{"compound": "TaLaCa2O6", "space_group": "R-3", "system": "biaxially strained by +0.8% in the (0001) plane", "method": "PBEsol", "static relative permittivity": 29.7, "expt.": "unstrained Ca(La0.5Ta0.5)O3 (alloy, perovskite, P21/c): static permittivity 23 (ceramic, microwave frequency)"}